Computed values

Within r2SCAN, Ag₂In₂GeS₆ [Cc] is found to have a mean atomic volume of 23.6 Å3/atom.

Within r²SCAN+rVV10 with HSE06 band edges, a Zn-on-Te antisite defect in ZnBeTe₂ [Pmn2₁] (site 2a at 0 0.1 0.38) is found to have an emission bandwidth at 300 K for electron capture by a center of charge 0 of 0.29 eV.

Within r2SCAN, the (0001) surface of MnCu4In [P63mc] (ending in In over Cu) is found to have a work function of 4.58 eV.

Mo2SBr2 [Cmcm] was studied in HSE06, where its theoretical band gap energy Eg of the free-standing monolayer equals 1.81 eV.

Within DD-RSH-CAM, interstitial H in Ag2Zn3F8 [C2/m] is found to have a (+/-) CTL above the VBM of 5.64 eV and a (+/-) CTL below the CBM of 1.37 eV.

A substitutional Ag impurity at the Cd site in CdCN₂ [R3̄m] (in equilibrium with the phases into which the crystal would decompose) was studied in r²SCAN with HSE06 band edges (remark: further charges may be stable), where its E_form (EF at midgap) equals 1.71 eV.

A substitutional Ga impurity at the Zr site next to a F interstitial defect in baddeleyite (ZrO₂) was studied in HSE06 (remark: Ga_Zr–F_i(+1) can rearrange into a lower defect; a lower state of Ga_Zr–F_i(+1) may be missing; the host may rearrange around Ga_Zr(+2); F_i(+1) can rearrange into a lower defect; F_i can rearrange into a lower defect), where its pairing energy for Fermi level at the host's own trapped hole's level (positive if bound) equals 1.90 eV.

Within HSE06, a substitutional Mo impurity at the Ta site in B-Ta₂O₅ is found to have a (2-/3-) CTL above the VBM of 4.65 eV and a (2-/3-) CTL below the CBM of 0.06 eV.

Within r2SCAN, a substitutionally disordered alloy of (GdₓLa₁₋ₓ)₂Sn₂O₇ (x = 0.375) [Fd3̄m] is found to have a mean nearest-neighbor Gd–O bond distance of 2.48 Å and a mean nearest-neighbor La–O bond distance of 2.55 Å.

Within r²SCAN with HSE06 band edges, a substitutional K impurity at the Ba site in BaHf(BO₃)₂ [R3̄c] (remark: further charges may be stable) is found to have an E_ZPL (electron capture, initial charge 0) of 5.50 eV, a relaxation energy for electron capture in charge state 0 of 1.40 eV, a mean phonon energy Eph for capture of an electron by the 0 charge state of 78 meV, a classical electron capture barrier ΔEb (initial charge 0) of 3.01 eV, an Eem (radiative e⁻ capture, initial charge 0) of 4.10 eV and an emission bandwidth at 300 K for electron capture by a center of charge 0 of 0.82 eV.

Within r²SCAN with HSE06 band edges, a K monovacancy in K₃Ge(OH)S₃·H₂O [P1̄] (site 2i at 0.25 0.74 0.44) (remark: further charges may be stable) is found to have a N_unpaired (q = 0) of 1 and a N_unpaired (q = -1) of 0.00.

The (10-1) surface of KMnHP3O10 [C2/c] (ending in O (out of PO) over P (out of PO) and 2 O, from the bulk band edges) was studied in HSE06, where its electron affinity χ equals 6.08 eV.

Within r²SCAN+rVV10 with HSE06 band edges, Cl on Se's site in BaAsSe3 [P21/c] (site 4e at 0.13 0.19 0.95, in the growth that favours it most) is found to have an E_form (EF at midgap) of 1.23 eV.

A (101̄0)-oriented surface of HfZrN₂ [P6₃/mmc] (terminated by Zr (out of ZrN₂), with 2 N (out of ZrN₂) and 2 Hf beneath) was studied in r2SCAN, where its surface formation energy equals 2.19 J/m2.

Within r²SCAN+rVV10 with HSE06 band edges, a substitutional N impurity at the Se site in In₂Se₂S [I4₁md] is found to have a (+/0) CTL above the VBM of 0.54 eV, a (+/0) CTL below the CBM of 1.81 eV, a (0/-) CTL above the VBM of 1.18 eV and a (0/-) CTL below the CBM of 1.18 eV.

A H monovacancy in Cs₄Mg₃H₁₀ [Cmce] (site 8f at 0 0.26 0.35, in equilibrium with the phases into which the crystal would decompose) was studied in r²SCAN with HSE06 band edges, where its formation energy at the VBM for charge state +1 equals -2.13 eV, its formation energy at the VBM for charge state 0 equals 0.60 eV and its formation energy at the VBM for charge state -1 equals 4.52 eV.